DFT results

Mn2NbO3(PO4) (Cm, monoclinic)
functional: r2SCAN+U shifted to the HSE06 gap
589 nm refractive index along an indicatrix axis inclined at 3° to a: 1.87
index of refraction along b at a wavelength of 589 nm: 1.95
principal refractive index at 589 nm (axis nearly normal to the ab plane): 1.97